Computed values

Q: What does r2SCAN with independent particles and HSE06's gap, at long wavelengths give for Ga8Ge2As8H9Cl8F (space group P3m1)?
A: The independent-particle birefringence Δn in the long-wavelength limit is 0.470 and the long-wavelength refractive index (IPA) is 2.34.